First-principles data

Compound & Space group & Theory & Volume [Å³/atom] \\
\hline
LiAgCu & P3m1 & hybrid DFT (HSE06) & 15 \\